Computed values

Formula, Case, Method, Remark, Result
a free-standing (101) film of 8 cation layers cut from polar orthorhombic (Pca21) Hf0.5Zr0.5O2, "polar axis c, Hf and Zr in alternate planes, with 1 × (O replaced by N on the positive face and H⁺ added on the negative face) per 37 Å² cell", r2SCAN+rVV10, the same calculation in HSE06 missed its lab check; sensitive to the arrangement of H; the k-mesh can miss a band edge, "ionisation energy (from the bulk band edge, polarization's positive face) 6.44 eV; ionisation energy (from the bulk band edge, polarization's negative face) 6.06 eV"
a free-standing (110) film of 10 cation layers cut from rock salt (Fm-3m) AlN, bare, one-shot HSE06 on r2SCAN+rVV10 orbitals and geometries, not checked against measurements; the k-mesh can miss a band edge, ionisation energy (mean of both faces) 5.38 eV; electron affinity (mean of both faces) 2.96 eV; theoretical band gap (counting any surface states) 2.42 eV
Pca2_1 HfO2 (111) slab in vacuum (5 cation layers), "polar axis c, with 1 NH3 taken up on each face per 45 Å² cell", r2SCAN+rVV10, not checked against measurements; sensitive to the arrangement of H; the k-mesh can miss a band edge, ionisation energy (polarization's positive face) 3.86 eV; ionisation energy (polarization's negative face) 5.84 eV; electron affinity (polarization's positive face) 1.04 eV; electron affinity (polarization's negative face) 3.01 eV; theoretical band gap (counting any surface states) 2.83 eV
T-phase (P42/nmc) HfO2 (101) film with 6 layers of metal ions and vacuum on both sides, "indexed on a 3.6 × 3.6 × 5.2 Å cell, bare, doped with 2 Sc for Hf and 1 O vacancy per 45 Å² cell, dopants in the outermost cation layer", one-shot HSE06 on r2SCAN+rVV10 orbitals and geometries, not checked against measurements; includes the doped film's leaving its phase; the k-mesh can miss a band edge, ionisation energy (face near the dopants) 7.55 eV; ionisation energy (far face) 5.57 eV; electron affinity (face near the dopants) 3.71 eV; electron affinity (far face) 1.74 eV; theoretical band gap (counting any surface states) 3.83 eV
Pbcn ZrO2 (011) slab in vacuum (5 cation layers), "indexed on a 5.0 × 5.6 × 5.2 Å cell, bare", r2SCAN+rVV10, not checked against measurements; the Pbcn crystal isn't quite a minimum; it may have no barrier to the lower form; only metastable; the k-mesh can miss a band edge, ionisation energy (mean of both faces) 6.62 eV; electron affinity (mean of both faces) 2.12 eV; theoretical band gap (counting any surface states) 4.50 eV
a free-standing (001) film of 4 cation layers cut from brookite (Pbca) TiO2, "indexed on a 9.2 × 5.4 × 5.1 Å cell, bare", one-shot HSE06 on r2SCAN+rVV10 orbitals and geometries, this method missed its lab check; the k-mesh can miss a band edge, "ionisation energy (from the bulk band edge, mean of both faces) 8.12 eV"
"free-standing α-Ga2O3(01-12) thin film (corundum, R-3c, 8 cation layers)", "indexed on a 5.0 × 5.0 × 13.4 Å cell, with 1 HF taken up on each face per 27 Å² cell", r2SCAN+rVV10, the same calculation in HSE06 missed its lab check; sensitive to the arrangement of H; the k-mesh can miss a band edge, "ionisation energy (from the bulk band edge, mean of both faces) 8.62 eV"